First-principles data

PET-MAD-S 1.6 (machine-learned potential) run on Al2InB3N6 (space group No. 157) (remark: doubtful: the cell and its end members may not have kept one structure) finished: mixing energy relative to AlBN2 and InBN2 in the P3m1 structure = 8.262 meV per atom